Q: What does PET-OMat-S (machine-learned potential) give for Eu substituting for Sr in Sr2Au4AlSn3 in P-4m2 (1 in 6)?
A: The substitutional energy is 0.01 eV.

Task: estimate the PBEsol result for substitutional Ag on the Au site (AgAu) in B11 TiAu in #129 (1/16 substitution).
Answer: substitutional energy 0.75 eV